Calculated properties

Q: What does r2SCAN meta-GGA give for PbBi2O6 [P-31m]?
A: The formation energy is -0.98 eV atom⁻¹.

Q: What does r2SCAN meta-GGA give for SrN2 [I4/mmm]?
A: The formation energy is -0.65 eV atom⁻¹.